Simulation summary

Crystal & Case & Method & Remark & Lower limit of log10 of the uptake rate on TiN(100) over that on Si3N4 (150 °C) & Lower limit of log10 of the uptake rate on TiN(100) over that on Si3N4 (250 °C) & Lower limit of log10 of the uptake rate on TiN(100) over that on Si3N4 (350 °C) & Upper limit of log10 of the uptake rate on TiN(100) over that on Si3N4 (150 °C) & Upper limit of log10 of the uptake rate on TiN(100) over that on Si3N4 (250 °C) & Upper limit of log10 of the uptake rate on TiN(100) over that on Si3N4 (350 °C) \\
\hline
bare TiN(100) versus amorphous Si3N4 with 4.3 NH2 and 4.3 NH per nm² & initial uptake of (benzene)(1,3-cyclohexadiene)ruthenium after the inhibitor acetylacetone (enol) (100 Pa; a layer with a one-molecule gap in each cell wherever it stays), precursor at 10 Pa & transition-state theory on rev-vdW-DF2//r2SCAN+rVV10 (no better than guessing on published processes) & this method missed its lab check on sticking probabilities; first steps on ideal surfaces, not a film's selectivity; one patch of a glass that a learned potential made; the limits are for a further step that takes 1 s or no time; the slab has a lower form; this approach missed its lab check on selectivity; uptake on Si3N4 may be too low; uptake on TiN(100) is rough & -8.8 & -9.4 & -9.9 & 1.8 & 4.2 & 4.7 \\